* AgAs₄BaLi₃Sr₃ [Cm, #8]: GGA-PBEsol compression modulus 45 GPa
* SrZn2Y [Fm-3m]: LDA compression modulus 51 GPa
* CN₂TaTi₂ [Cm, #8]: GGA-PBEsol compression modulus 282 GPa
* In₂Se₄Sn [R3̄m, #166]: LDA compression modulus 41 GPa
* InN₄ScY₂ [Pmmm, #47]: GGA-PBEsol compression modulus 177 GPa
* Au₄Cu₂Ni [I4/mmm, #139]: EAM (force field) compression modulus 120 GPa
* hcp iridium: GGA-PBEsol compression modulus 387 GPa; vs measured: Ir (phase not stated): bulk modulus 355 GPa (measurement temperature between 1 and 300 K)
* CaF₆Sr₂ [Immm, #71]: SevenNet-0 (machine-learned potential) compression modulus 70 GPa